Simulation summary

AuOSeY [Cmme, orthorhombic]
functional: MACE-MPA-0 (machine-learned potential)
shear modulus (Hill average): 31.24 GPa
Young's modulus (Hill average): 80.95 GPa
Poisson's ratio (Hill average): 0.296
longitudinal speed of sound in a polycrystal: 3.614 km/s
transverse speed of sound in a polycrystal: 1.947 km/s
elastic Debye temperature: 241.7 K

La3N3O4Si2 [I-4m2, tetragonal]
functional: GGA-PBEsol
shear modulus (Hill average): 108.8 GPa
Young's modulus (Hill average): 275.5 GPa
elastic constant C11: 325.9 GPa
elastic constant C12: 177.9 GPa
elastic constant C13: 143.3 GPa

NbV5 [Cmmm, orthorhombic]
functional: PET-OMat-S (machine-learned potential)
shear modulus (Hill average): 13.45 GPa
Young's modulus (Hill average): 39.26 GPa
Poisson's ratio (Hill average): 0.460
longitudinal speed of sound in a polycrystal: 5.178 km/s
transverse speed of sound in a polycrystal: 1.416 km/s
elastic Debye temperature: 197.9 K

As2KMg2Rb [P4mm, tetragonal]
functional: PET-OMAD-S (machine-learned potential)
shear modulus (Hill average): 17.08 GPa
Young's modulus (Hill average): 41.90 GPa
elastic constant C11: 61.12 GPa
elastic constant C12: 9.24 GPa
elastic constant C13: 14.74 GPa
elastic constant C33: 35.44 GPa

HfSiZn2 [P4/mmm, tetragonal]
functional: PET-OMat-S (machine-learned potential)
shear modulus (Hill average): 52.05 GPa
Young's modulus (Hill average): 133.1 GPa
elastic constant C11: 181.8 GPa
elastic constant C12: 88.70 GPa
elastic constant C13: 66.50 GPa
elastic constant C33: 120.9 GPa

Ag2SiTe4Zn [I-4, tetragonal]
functional: PET-OMat-S (machine-learned potential)
shear modulus (Hill average): 15.83 GPa
Young's modulus (Hill average): 42.10 GPa
elastic constant C11: 56.60 GPa
elastic constant C12: 35.14 GPa
elastic constant C13: 34.60 GPa
elastic constant C33: 50.28 GPa

Ta2NbPd [P4/mmm]
functional: PET-OMat-S (machine-learned potential)
shear modulus (Hill average): 60.12 GPa
Young's modulus (Hill average): 163.2 GPa
elastic constant C11: 281.7 GPa
elastic constant C12: 139.3 GPa
elastic constant C13: 155.2 GPa
elastic constant C33: 249.5 GPa

AlGaMgS2SeTe [P1, triclinic]
functional: PET-OMAD-S+D3(BJ) (machine-learned potential)
shear modulus (Hill average): 19.15 GPa
Young's modulus (Hill average): 49.36 GPa
highest zone-centre vibration of the computed cell: 429.5 cm⁻¹
energy of mixing from MgGaAlSe3Te and MgGaAlS3Te in the P1 structure: 0.528 meV/atom
Poisson's ratio (Hill average): 0.289
longitudinal speed of sound in a polycrystal: 4.057 km/s

S2SeTe2Zn5 [R3m, rhombohedral]
functional: MACE-MPA-0+D3(BJ) (machine-learned potential)
shear modulus (Hill average): 20.75 GPa
Young's modulus (Hill average): 55.54 GPa
elastic constant C11: 84.11 GPa
elastic constant C12: 44.54 GPa
elastic constant C13: 36.09 GPa
elastic constant C33: 115.7 GPa

SrHfNb2O8 [C2/m]
functional: CHGNet 0.3.0+D3(BJ) (machine-learned potential)
remark: doubtful: it relaxed to a cell whose proportions differ from the given one's by over 8%
shear modulus (Hill average): 22.64 GPa
Young's modulus (Hill average): 56.86 GPa
highest zone-centre vibration of the computed cell: 874.6 cm⁻¹
Poisson's ratio (Hill average): 0.256
longitudinal speed of sound in a polycrystal: 3.739 km/s
transverse speed of sound in a polycrystal: 2.142 km/s

Al2HgSeTe3 [P1, triclinic]
functional: PET-OMat-S (machine-learned potential)
shear modulus (Hill average): 16.82 GPa
Young's modulus (Hill average): 41.93 GPa
Poisson's ratio (Hill average): 0.246
longitudinal speed of sound in a polycrystal: 3.072 km/s
transverse speed of sound in a polycrystal: 1.783 km/s
elastic Debye temperature: 185.3 K

Na2InAlSeS3 [P1]
functional: PET-OMat-S (machine-learned potential)
shear modulus (Hill average): 11.65 GPa
Young's modulus (Hill average): 31.11 GPa
Poisson's ratio (Hill average): 0.336
longitudinal speed of sound in a polycrystal: 4.047 km/s
transverse speed of sound in a polycrystal: 2.014 km/s
elastic Debye temperature: 226.4 K

GaNbO4 [I-4, tetragonal]
functional: MACE-MPA-0+D3(BJ) (machine-learned potential)
shear modulus (Hill average): 5.40 GPa
Young's modulus (Hill average): 13.95 GPa
elastic constant C11: 31.15 GPa
elastic constant C12: -7.66 GPa
elastic constant C13: 6.60 GPa
elastic constant C33: 29.66 GPa

AgNi7 [P4/mmm, tetragonal]
functional: SevenNet-l3i5 (machine-learned potential)
shear modulus (Hill average): 67.39 GPa
Young's modulus (Hill average): 180.1 GPa
elastic constant C11: 301.6 GPa
elastic constant C12: 97.07 GPa
elastic constant C13: 158.7 GPa
elastic constant C33: 218.6 GPa

AgAuCs2Te2 [P-6m2, hexagonal]
functional: GGA-PBEsol
shear modulus (Hill average): 14.48 GPa
Young's modulus (Hill average): 37.27 GPa
elastic constant C11: 68.76 GPa
elastic constant C12: 38.26 GPa
elastic constant C13: 11.26 GPa
elastic constant C33: 33.57 GPa

Mo2TaZr [Fm-3m, cubic]
functional: PET-OMAD-S (machine-learned potential)
shear modulus (Hill average): 29.11 GPa
Young's modulus (Hill average): 82.68 GPa
elastic constant C11: 239.7 GPa
elastic constant C12: 139.6 GPa
elastic constant C44: 19.92 GPa
Poisson's ratio (Hill average): 0.420

AsCaClMg3Se2 [Immm, orthorhombic]
functional: PBE0
shear modulus (Hill average): 32.30 GPa
Young's modulus (Hill average): 79.77 GPa
highest zone-centre vibration of the computed cell: 287.2 cm⁻¹
energy of mixing from Ca4AsSe2Cl and Mg4AsSe2Cl in the I4/mmm structure: 24.16 meV/atom
Poisson's ratio (Hill average): 0.235
longitudinal speed of sound in a polycrystal: 5.127 km/s

otavite (CCdO3) [R-3c, rhombohedral], at 3 GPa
functional: GGA-PBEsol
shear modulus (Hill average): 36.78 GPa
Young's modulus (Hill average): 99.93 GPa
elastic constant C11: 213.4 GPa
elastic constant C12: 116.6 GPa
elastic constant C13: 94.09 GPa

BaIn2P2 [R-3m]
functional: GGA-PBEsol
shear modulus (Hill average): 32.71 GPa
Young's modulus (Hill average): 81.40 GPa
elastic constant C11: 101.7 GPa
elastic constant C12: 23.70 GPa
elastic constant C13: 31.75 GPa
elastic constant C33: 99.64 GPa

Ag2HgSnSe4 [I-42m]
functional: SevenNet-l3i5 (machine-learned potential)
shear modulus (Hill average): 11.35 GPa
Young's modulus (Hill average): 31.27 GPa
elastic constant C11: 51.41 GPa
elastic constant C12: 38.66 GPa
elastic constant C13: 37.29 GPa
elastic constant C33: 52.04 GPa

In4GaAsBi4 [Imm2]
functional: PET-OMat-S (machine-learned potential)
shear modulus (Hill average): 15.55 GPa
Young's modulus (Hill average): 40.36 GPa
Poisson's ratio (Hill average): 0.298
longitudinal speed of sound in a polycrystal: 2.881 km/s
transverse speed of sound in a polycrystal: 1.546 km/s
elastic Debye temperature: 154.6 K

Br2Cl2CsOTa [C2, monoclinic]
functional: SevenNet-0 (machine-learned potential)
shear modulus (Hill average): 6.39 GPa
Young's modulus (Hill average): 16.07 GPa
highest zone-centre vibration of the computed cell: 662.3 cm⁻¹
energy of mixing from CsTaOCl4 and CsTaOBr4 in the C2 structure: -10.32 meV/atom
Poisson's ratio (Hill average): 0.258
longitudinal speed of sound in a polycrystal: 2.133 km/s

GeNiPdSi [Pmn21, orthorhombic]
functional: GGA-PBEsol
shear modulus (Hill average): 65.74 GPa
Young's modulus (Hill average): 173.6 GPa
Poisson's ratio (Hill average): 0.320
longitudinal speed of sound in a polycrystal: 5.592 km/s
transverse speed of sound in a polycrystal: 2.876 km/s
elastic Debye temperature: 398.9 K

MoN4Sc2 [Fddd, orthorhombic]
functional: MACE-MPA-0+D3(BJ) (machine-learned potential)
shear modulus (Hill average): 42.00 GPa
Young's modulus (Hill average): 114.7 GPa
highest zone-centre vibration of the computed cell: 828.1 cm⁻¹
Poisson's ratio (Hill average): 0.365
longitudinal speed of sound in a polycrystal: 6.631 km/s
transverse speed of sound in a polycrystal: 3.057 km/s